Simulation summary

Compound & Space group & Case & Method & Remark & Ionization energy [eV] & observed \\
\hline
AgNO2 (silver nitrite) & Imm2 & two-dimensional crystal, 2 layers & optB86b-vdW & - & 6.70 & - \\
Pd3P2S8 & P-3m1 & sheet, 3 layers & DFT-LDA & - & 6.23 & - \\
LiZnN (lithium zinc nitride) & - & (110) slab, about 10 Å thick, with In for the outermost Li & DFT (PBE) & - & 4.11 & - \\
BiSbSeSTe & - & two-dimensional crystal & WC & - & 5.85 & - \\
Tl2ClI & Amm2 & sheet, 2 layers & rev-vdW-DF2 & doubtful & 4.98 & - \\
(110)-oriented 3C-silicon carbide surface & F-43m & 9.2 Å film, hydrogen-capped & optB88-vdW & - & 5.33 & - \\
GaS & - & neutral S vacancy in a sheet, 36-atom cell & DFT (PBE) & - & 5.80 & - \\
(11-20)-oriented wurtzite indium(III) antimonide surface & P63mc & 4.6 Å film & DFT (r2SCAN) & - & 5.23 & InSb (F-43m): ionisation energy = 4.8 eV (photoemission threshold) \\
InS & P63/mmc & sheet, 1 layer & PBE+D3(BJ) & - & 6.42 & - \\
SnO (stannous oxide) & Pmn21 & two-dimensional crystal, 2 layers & PBE+D3 & - & 4.94 & SnO (P4/nmm): ionisation energy = 4.65 eV (film, p-type, measured in air, photoelectron spectroscopy in air) \\
In2TeSe & Cm & sheet, 1 layer & PBE+D3(BJ) & doubtful & 5.62 & - \\
Si2N2O & Cmc21 & (110) surface, 18.9 Å film & RPBE & - & 6.59 & - \\
(11-20)-oriented GaAl2P2As surface & P3m1 & 7.9 Å film & DFT (PBEsol) & - & 5.49 & - \\
(11-20)-oriented AlGa3P2As2 surface & R3m & 7.9 Å film & DFT-LDA & - & 5.34 & - \\
AlGaAs2 & Cm & (010) surface, 9.9 Å film & DFT-LDA & - & 5.48 & - \\
(100)-oriented Al5P2As3 surface & I-4m2 & 7.9 Å film & SCAN & - & 5.73 & - \\